Simulation summary

Calculations on Pm7Mn9O28 (Cm, #8) with r²SCAN+U yield a density of 6.42 g/cm³ and an energy above competing phases of 20 meV/atom.
With r2SCAN, we obtain for Ti2MoC2 (C2/m, #12) a density of 6.06 g/cm³, an energy above competing phases of 126 meV/atom, a cohesive energy of 6.70 eV/atom and a states at Fermi level of 0.51 per eV per atom.